Calculated properties

| compound | system | theory | remark | per-cell infrared absorption intensity for light polarized normal to the surface [km/mol] |
|---|---|---|---|---|
| amorphous SiO2 surface with 4.1 OH groups per nm² | band of the antisymmetric deformation of CH3 bonded to C (3 modes per cell) at the reacting site before the step O-H* + (O)2Hf(NEtMe)2* → (O)3Hf(NEtMe)* + HNEtMe (earlier: Hf(NEtMe)4 binds at O-H and loses NEtMe as HNEtMe, then the grafted group loses NEtMe as HNEtMe to another O-H), slab model with a cell area of 1.5 nm² | r2SCAN+rVV10 | not checked against measurements; one small patch, and a learned potential made the glass | 1.8 |